Computed values

## SrCaTi2O6 (Cmcm)
G₀W₀@r2SCAN (with r2SCAN's spin-orbit coupling added) results
calculated G0W0+SOC direct band gap: 3.86 eV
calculated offset of the smallest direct gap above the band gap in G0W0 with SOC: 0.00 eV

## corundum-type Mg4Ta2O9 (P-3c1)
r2SCAN+rVV10 results
total magnetic moment per atom: 0.00 μB/atom

## Gd4Mg3Rh2 (P2/m)
r²SCAN results
formation energy: -0.44 eV/atom

## RbK2OCl (P4/mbm)
HSE06 results
calculated direct band gap: 2.26 eV

## Sc3Zr4N8 (P-1), (-212) surface plane
r²SCAN results
r2SCAN molecular adsorption energy of H2: -0.13 eV

## ZrGa2 (Cmmm), (010) surface plane
RPBE results
remark: on (010), next to Ga and Zr
activation barrier Ea for N2(ads) dissociation calculated with the RPBE functional: 1.89 eV
RPBE energy barrier for dissociative chemisorption of N2(g): 1.46 eV
E_ads(dissociated N2, adjacent fragments, RPBE): -0.84 eV
transition-state energy ETS for dissociative adsorption of N2 with the RPBE functional: 1.46 eV

## CaHf(BO3)2 (R-3)
r²SCAN results
electron polaron level below the CBM: 1.77 eV
EST (electron): 0.66 eV
energy level below the CBM of an electron self-trapped on B: 0.00 eV

## Ca7ZnGe16O40 (Cm)
r2SCANh results
formation energy: -2.22 eV/atom